Calculated properties

IrAl(110) (CsCl-type) / TaN(111) (rock-salt, 7 atomic layers, N-terminated) / IrAl(110) (CsCl-type) stack, listed from the bottom up, matched at 8:12:8 surface cells, strained by up to 3.2%, each crystal's close-packed rows turned from the last one's by 7° then 7°; PBEsol (remark: the same calculation in r2SCAN missed its lab check; an idealized interface; a layer is distorted or partly rebuilt; this functional has a lower form; counted to the lower form of the bare face); work of adhesion between the lower IrAl and the TaN: 0.96 J/m2; work of adhesion of the top IrAl on TaN: 0.76 J/m2
N-terminated rock-salt TaN(111) / Si-terminated fluorite CoSi2(111) junction, listed from the bottom up, matched at 13:9 surface cells, strained by up to 0.3%, each crystal's close-packed rows turned from the last one's by 14°; RPBE (remark: the same calculation in r2SCAN missed its lab check; an idealized interface; a layer is distorted or partly rebuilt; counted to the lower form of the bare face); work of adhesion between TaN (bottom) and CoSi₂ (top): 0.71 J/m2
CsCl-type IrAl(110) / 4 atomic planes of rock-salt TiN(001) / CsCl-type IrAl(110) junction, listed from the bottom up, matched at 7:10:7 surface cells, strained by up to 0.6%, each crystal's close-packed rows turned from the last one's by 9° then 9°; r2SCAN (remark: this method missed its lab check; an idealized interface); work of adhesion of the top IrAl on TiN: 1.51 J/m2